monoclinic HfO₂, nearest-neighbor Hᵢ–Hᵢ pair, net spin 1 μB at charge -1 and 0 μB at charge -2, in a metastable form at charge -2 | DD-r2SCAN (remark: one charge is never the lowest (negative U); the pair isn't bound at some charges) | mass-weighted lattice relaxation ΔQ between the -1 and -2 charge states 4.70 amu^½ Å | largest single-atom relaxation between charge states -1 and -2 0.93 Å
β-Si3N4 [P63/m], Os on Si's site, net spin 0 μB at charge -2 and 1 μB at charge -3 | HSE06 hybrid DFT (remark: one charge is never the lowest (negative U); the spin is unsure) | mass-weighted lattice relaxation ΔQ between the -2 and -3 charge states 2.60 amu^½ Å | largest single-atom relaxation between charge states -2 and -3 0.36 Å
4H-CSi, Nᵢ, net spin 0 μB at charge +1 and 1 μB at charge 0 | HISS | mass-weighted lattice relaxation ΔQ between the +1 and 0 charge states 0.75 amu^½ Å | largest single-atom relaxation between charge states +1 and 0 0.08 Å
alpha-quartz O₂Si [No. 154], C_O, net spin 1 μB at charge -1 and 0 μB at charge -2 | DD-r2SCAN | mass-weighted lattice relaxation ΔQ between the -1 and -2 charge states 8.88 amu^½ Å | largest single-atom relaxation between charge states -1 and -2 1.34 Å
wurtzite GaN, nearest-neighbor As_N–V_Ga pair, net spin 0 μB at charge -1 and 1 μB at charge -2 | r2SCAN meta-GGA (remark: the same atoms are lower as another defect; one charge is never the lowest (negative U)) | mass-weighted lattice relaxation ΔQ between the -1 and -2 charge states 2.01 amu^½ Å | largest single-atom relaxation between charge states -1 and -2 0.16 Å